DFT results

InGaZnO4 quenched into the amorphous state at 3 K ps⁻¹, O atom (bonded to 3 In and 1 Ga at 1.92 to 2.42 Å), pristine structure from quench run 7 by LAK on r²SCAN geometries (remark: such values missed their lab check; a learned potential made the glass) → C_Q (e²qQ/h) of ¹⁷O -2.75 MHz
interstitial N at the Σ7 (321)[-111] symmetric tilt grain boundary in CsCl-type RuAl, one impurity atom per 1.00 nm² by RPBE (remark: not checked against measurements) → Rice-Wang strengthening energy per solute atom (positive = strengthening, negative = embrittling), solute in its most stable site on either fracture surface -0.95 eV
ThSi2-type YSi2, structure optimized with r2SCAN by r²SCAN with spin–orbit coupling → ρλ along the a axis at constant λ 13.8 ×10⁻¹⁶ Ω m², product of bulk resistivity and electron mean free path for current along c, with constant mean free path 10.3 ×10⁻¹⁶ Ω m², ρ0λ from the directionally averaged conductivity in the constant-mean-free-path approximation 12.4 ×10⁻¹⁶ Ω m²
CH2-bridged OSG (SiCOH) with CH2 at 25% of the bridging sites (modeled as Si32C16O48H32), one triplet O2 molecule, saddle point at a single cell's diffusion bottleneck, whose center is 1.78 Å from the closest atom of the guest-free glass, closest contact d(O–H) = 2.22 Å by r²SCAN+rVV10 (remark: the glass is a bond-switching model; the search can miss sites where the gas takes an electron or reacts) → highest harmonic frequency from the guest-only partial Hessian 1630 cm^-1, 2nd highest harmonic frequency of the guest (host atoms fixed) 190 cm^-1, 3rd highest harmonic frequency of the guest (host atoms fixed) 160 cm^-1, 4th highest harmonic frequency from the guest-only partial Hessian 100 cm^-1, 5th highest harmonic frequency from the guest-only partial Hessian 80 cm^-1
gaseous B(NH2)3, name: triaminoborane by B2GP-PLYP-D3(BJ)//ωB97X-D3(BJ) (remark: not checked against measurements) → adiabatic IE 8.95 eV
wurtzite GaN (#186), N_Ga, charge +1, spin 1/2, about C3v symmetry, nucleus: N with 3 Ga at 1.87 Å, 2.5 Å from the atom with the most spin by DFT-HSE06 → p-projected spin magnetization within the atom's PAW sphere 0.139 electrons
orthorhombic Na2Tl (#20), relaxed using the r2SCAN functional, a the shortest axis and b the longest by HSE06 + Boltzmann transport with a constant mean free path (remark: the same calculation in r2SCAN missed its lab check; its Fermi surface is small, so slight doping could change this greatly) → apparent charge-carrier density from the modulus of the mean Hall constant at 295 K 0.0748 ×10²² cm⁻³, ratio of Hall mobility to mean free path (in nm) at 295 K 4.83 cm2/V·s
W (110), bare, reaction [C2H5O]* + Mo(CO)6 → [C2H5O]Mo(CO)5* + CO at a full inhibitor layer of ethanol (bound by EtOH → C2H5O* + ½ H2; 6.7 per nm²), less one molecule per cell,, 1.48 nm² periodic slab, gas held at 10 Pa by transition-state theory on r²SCAN+rVV10 (remark: not checked against measurements; from a constrained structure, not a true saddle; the final products' energy is unknown; the reference layer relaxed to a lower form; with estimated vibrations) → log10 of the net rate per site in s⁻¹ at 150 °C, for this reaction in the absence of competing ones -41.8, log10 of the net rate per site in s⁻¹ at 250 °C, for this reaction in the absence of competing ones -34.3, log10 of the net rate per site in s⁻¹ at 350 °C, for this reaction in the absence of competing ones -29.2
a free-standing (-111) film of 6 cation layers cut from monoclinic (P21/c) ZrO2, bare, doped with 2 Al for Zr and 1 O vacancy per 44 Å² cell, dopants in the second cation layer by PBEsol on r²SCAN+rVV10 geometries (remark: not checked against measurements) → E_sol (α-Al2O3 and m-ZrO2 references) 1.013 eV per Al, doping-induced change in the vacuum level difference (dopant-side surface minus opposite surface) -0.20 eV
cubic LiIrIn2 (#225) by r²SCAN with spin–orbit coupling (remark: not checked against measurements) → squared Drude plasma energy 44.1 eV²
asymmetric Σ3 [1-10] tilt boundary of a (11-1)/(-1-15) bicrystal of bcc Mo by DFT-r2SCAN (remark: this method missed its lab check) → grain boundary formation energy 1.083 J/m^2, excess volume divided by interface area, δV 0.10 Å
tetragonal W5Si3 (#140), O_i by DFT-r2SCAN (remark: not checked against measurements) → defect formation energy relative to the lowest-energy O site at the W-rich limit where a native defect becomes spontaneous 0.71 eV, defect formation energy relative to the lowest-energy O site at the Si-rich limit where a native defect becomes spontaneous 1.02 eV, E_f − E_f,min for O sites at mid-range chemical potentials 0.66 eV
the reaction MoO2Cl* → MoOCl* + O* on Si-terminated hexagonal MoSi2(10-11) by RPBE//rev-vdW-DF2 (remark: only an estimate, as no saddle converged) → activation energy from the adsorbed reactant 0.67 eV
cubic SrTiO3, Sb_Sr by DFT-HSE06 (remark: this charge state isn't settled) → Sb–O nearest-neighbour bond length for charge +3 2.03 Å, displacement of Sb from the lattice site in charge state +3 0.67 Å, Sb–O nearest-neighbour bond length for charge +1 2.09 Å, displacement of Sb from the lattice site in charge state +1 0.70 Å
cubic CoSi2 (#225), silver diffusion via vacancies, Co-site substitutional–vacancy pair, vacancy also on the Co site by RPBE on r²SCAN geometries (remark: not checked against measurements) → solute–vacancy binding enthalpy at 0 K (positive when the pair is bound) 0.04 eV
cubic InP (#216), under uniaxial compression along [110], all other stress components relaxed by HSE06 on r²SCAN geometries (remark: past the first instability in r2SCAN; on a coarse k-mesh that may miss the band edges) → band gap at the r2SCAN maximum stress 0.00 eV
alpha-GeTe (#160), I_Te, under the most favourable growth conditions for the dopant, Δμ_I = -1.06 eV and Δμ_Te = -0.08 eV relative to the elemental phases by r²SCAN+rVV10 with HSE06 band edges + a hydrogenic model with r²SCAN's band mass (remark: not checked against measurements) → E_f(q = 0, EF = E_VBM) 1.89 eV
monoclinic Y5Ir2 (#15), r2SCAN-relaxed structure, b < c < a by DFT-HSE06 → ρ0λ from the directionally averaged conductivity in the constant-mean-free-path approximation 37.9 ×10⁻¹⁶ Ω m²
amorphous In-Ga mixed oxide with a molar In-to-Ga ratio of 3:1, O atom (bonded to 2 In and 1 Ga; 3.42 Å from the defect) (the higher in coupling of 2 such) at interstitial H (charge +1; as a hydroxyl; nearest metals In at 2.5 Å, In at 2.7 Å, In at 2.7 Å, Ga at 2.8 Å and Ga at 2.9 Å) by LAK on r²SCAN geometries (remark: such values missed their lab check; a learned potential made the glass; includes a lasting rearrangement of the glass) → C_Q (e²qQ/h) of ¹⁷O 5.89 MHz
Cl on O's site in amorphous In-Ga-Zn oxide (In:Ga:Zn = 2:3:1), at an O site originally bonded to Ga at 1.85 Å, Ga at 2.02 Å, In at 2.09 Å by DFT-HSE06 (remark: a learned potential made the glass; not checked against measurements; one site in one model) → E_CBM - E(1−/1+) -1.21 eV
the gas-phase dissociative ionization e⁻ + Cu(acac)(SMe2) → Cu(SMe2) + acac⁺ (rearranged) + 2 e⁻, acac: acetylacetonato by r²SCAN-D4//ωB97X-D3(BJ) (remark: not checked against measurements) → 0 K thermochemical limit for the reaction 12.67 eV
an adlayer of PF3 on Al/Ir-terminated IrAl(110), 1.02 nm² cell by rev-vdW-DF2 (remark: not checked against measurements; a forced packing, past saturation) → coverage-averaged adsorption energy at 6.8/nm², per adsorbate, negative when stable -0.90 eV, coverage-averaged adsorption energy at 7.8/nm², per adsorbate, negative when stable -0.14 eV
single gas-phase pair of neutral P and Rh atoms, lowest-energy electronic solution found by scalar-relativistic r²SCAN → energy separation of the two lowest-lying electronic configurations found at an internuclear distance of 0.25 Å 0.02 eV, energy separation of the two lowest-lying electronic configurations found at an internuclear distance of 0.3 Å 0.24 eV, energy separation of the two lowest-lying electronic configurations found at an internuclear distance of 0.35 Å 0.40 eV, energy separation of the two lowest-lying electronic configurations found at an internuclear distance of 0.4 Å 0.61 eV, energy separation of the two lowest-lying electronic configurations found at an internuclear distance of 0.45 Å 0.15 eV, energy separation of the two lowest-lying electronic configurations found at an internuclear distance of 0.5 Å 0.79 eV
the reaction TiCpCl3(g) + 7/2 SiH4(g) → TiSi2(s) + 3/2 SiCl2(g) + 5/2 C2H4(g) + 9/2 H2(g) by optB88-vdW//rev-vdW-DF2 (remark: this method missed its lab check, putting depositions too far uphill) → ΔE_rxn (electronic) 2.82 eV, reaction free energy at 200 °C with each gas at 1 bar 0.32 eV, reaction free energy at 300 °C with each gas at 1 bar -0.20 eV, reaction free energy at 400 °C with each gas at 1 bar -0.74 eV
monoclinic P21/c HfO2 doped with 3.12% Ce on the cation sites, cell and ions relaxed to zero stress, single Hf31CeO64 SQS cell by r²SCAN+rVV10 → mean net Bader charge of Ce 2.41 e, mean net Bader charge of Hf 2.72 e, mean net Bader charge of O -1.36 e
Si dangling bond (backed by two Si and one O) with added Cl near the interface of HfO2/SiO2 on Si(001), interface 1 (SiO2 on the upper Si(001) face), 0.6 Å into the Si by HISS (remark: one site in one model; the site was built around H, so may be tight; a lower structure may be missing; not checked against measurements) → Eb(Cl) at constant q = 0 (vs. free Cl atom, Eb > 0 means bound) 3.87 eV, dissociation energy to release a free Cl atom with the Fermi level at the VBM of Si (positive if bound) 3.37 eV, Cl detachment energy to a free atom (electron chemical potential at Si midgap, positive if bound) 3.87 eV, binding energy referenced to a single Cl atom in vacuum (n-type limit with EF at the Si CBM, positive for exothermic binding) 3.87 eV
SiO2/Si(001) interface (model 2), Si dangling bond (backed by three Si, a centre of the Pb family) near the interface, 1.2 Å into the Si from interface 2, total charge 0, reaction: Si-H + H′2 → Si-H′ + HH′ by r²SCAN+rVV10 (remark: one path at one site in one model; the same calculation in HSE06 missed its lab check) → backward barrier 2.50 eV
the reaction O2* → 2 O* on Co/Si-terminated CoSi(100) by RPBE//rev-vdW-DF2 (remark: not checked against measurements) → surface reaction energy ΔE, each adsorbate in its own cell -3.13 eV
Si0.5Ge0.5(100)-(2×1), with one H on each dimer atom, after replacing 1.6 H per nm² by Br, 1.23 nm² cell by r²SCAN+rVV10 (remark: one random arrangement of the alloy) → initial-state mean Bader charge of the surface silicon atoms that go on to bond 1 added Br 0.81 e, mean Bader charge of surface Si bonded to 1 added Br, after modification 0.66 e, mean interatomic distance prior to modification along the retained back-bonds to Ge and Si neighbours, for surface Si later bound to 1 newly introduced Br 2.395 Å, average length of intact back bonds to Ge and Si after modification, for surface Si bonded to 1 added Br 2.395 Å
the gas-phase reaction Ti(OiPr)4 + HF → TiF(OiPr)3 + iPrOH by transition-state theory on ωB97M-V//PBE0-D3(BJ) (remark: not checked against measurements; the reactants first form a complex; the barrier from the reactants' complex may be much higher) → log10(k′/s⁻¹), with k′ the pseudo-first-order rate constant at 100 Pa co-reactant and 200 °C 4.8, log10(k′/s⁻¹), with k′ the pseudo-first-order rate constant at 100 Pa co-reactant and 300 °C 4.3, log10(k′/s⁻¹), with k′ the pseudo-first-order rate constant at 100 Pa co-reactant and 400 °C 4.0
a-In–Ga–Zn–O with cation ratio In:Ga:Zn = 5:1:6, O atom (bonded to 1 In and 3 Zn; 3.09 Å from the defect) at an O vacancy holding one H (charge -1; as H on metal; the missing O was bonded to 1 In, 1 Ga and 2 Zn; nearest metals Zn at 2.0 Å, In at 2.1 Å, Zn at 2.3 Å, Ga at 2.4 Å and Zn at 2.9 Å) by LAK on r²SCAN geometries (remark: such values missed their lab check; a learned potential made the glass; it may ionize in a larger cell; metals trap two of the electrons, and in HSE06 such forms are almost never as stable as charge +1) → C_Q (e²qQ/h) of ¹⁷O 2.90 MHz
orthorhombic Hf0.5Zr0.5O2 sandwiched between two TiN(111) electrodes, Al on Ti's site (in the electrode's outer plane that the polarization points towards; nearest its centre are Al at 0.0 Å, N at 2.0 Å and N at 2.3 Å) in a stack by PBEsol on r²SCAN geometries (remark: atoms' shifts narrowly missed their lab check; one small model of the interface; includes a wider rearrangement of the stack; atoms move off their sites; the stack's own moments are left out) → defect-induced initial-state ΔEB(Ti 2p) for one atom at a distance of 3.2 Å from the defect center 0.05 eV, defect-induced initial-state ΔEB(N 1s) for one atom at a distance of 3.5 Å from the defect center 0.06 eV, defect-induced initial-state ΔEB(N 1s) for one atom at a distance of 3.6 Å from the defect center -0.32 eV